Computed values

At the r2SCAN + Boltzmann transport with a constant mean free path level, Sr4Bi3 (I-43d) (r2SCAN structure) (remark: this method missed its lab check; without dispersion, so weakly bound layers or chains may lie too far apart) shows an ordinary R$_{H}$ at 295 K (low-field limit, negative if electron-like) of 16.3 ×10⁻¹⁰ m³/C.
At the LAK on r2SCAN geometries level, an O atom (bonded to 2 In and 2 Zn at 1.97 to 2.26 Å) in low-density a-InGaZnO$_{4}$ model with ρ = 5.24 g·cm⁻³ (quenched structure 7, no defects) (remark: such values missed their lab check; a learned potential made the glass) shows a ¹⁷O quadrupole coupling C_Q (eQV_zz/h) of -1.65 MHz.
According to optB88-vdW//r2SCAN+rVV10, the reaction O-H* + Ru(EtCp)(dmpd) → O-Ru(EtCp)* + Hdmpd (Ru(EtCp)(dmpd) = (2,4-dimethylpentadienyl)(ethylcyclopentadienyl)ruthenium) at a full inhibitor layer of bis(dimethylamino)dimethylsilane (bound by SiMe2(NMe2)2 + H* → SiC4H12N* + C2H7N; 0.7 per nm²) on methyl-functionalized amorphous SiO$_{2}$ (model of SiOCH) with 2.8 Si-CH$_{3}$/nm² and 1.4 OH/nm² (surface cell area 1.45 nm²) (remark: not checked against measurements; one patch of a glass that a learned potential made; the slab may have a lower form) has an adsorbed-product state energy with respect to the isolated reactants of -0.22 eV and an overall reaction energy, separated reactants to separated products of 1.59 eV.
At the rev-vdW-DF2 level, CH$_{3}$CH(CH$_{2}$)NC(CH$_{3}$)NCH(CH$_{3}$)CH$_{3}$ adsorbed on the Al/Ni-terminated NiAl(110) surface (remark: this method missed its lab check) shows a formation energy (gas-phase references: CH$_{4}$, NH$_{3}$, H$_{2}$) of 6.12 eV.